Computed values

Within PBEsol on HSE06 geometries, Cd on Ga's site next to S on N's site in wurtzite GaN [P63mc] (charge +1, spin 1/2, about C1 symmetry, nucleus: Cd with 3 N at 2.10 to 2.21 Å and 1 S at 2.40 Å, part of the defect, 2.21 Å from the atom with the most spin) (remark: the isotropic part lacks core polarization) is found to have a ¹¹¹Cd isotropic hyperfine coupling constant of 131 MHz and a b(¹¹¹Cd) [A∥ = a + 2b] of -23.1 MHz.